Computed values

compound	symmetry	case	method	result
Ca4Si2Se7S	Pm, #6	-	r2SCAN	lowest q = 0 optical phonon frequency ν_opt (minus sign if imaginary) 26.56 cm^-1; relative permittivity ε_r (electronic contribution, averaged over directions) 5.364; static refractive index n(0) averaged over directions 2.316
Mg2Zn3S3Se2	R3m, #160	-	PET-MAD-S 1.6 (machine-learned potential)	lowest q = 0 optical phonon frequency ν_opt (minus sign if imaginary) 39.51 cm^-1
cubic strontium chloride	-	-2.4% uniaxial deformation along [110]	MACE-MPA-0+D3(BJ) (machine-learned potential)	lowest q = 0 optical phonon frequency ν_opt (minus sign if imaginary) 129.3 cm^-1
strontium stannate	Cmcm, #63	-	HSE06	lowest q = 0 optical phonon frequency ν_opt (minus sign if imaginary) 92.93 cm^-1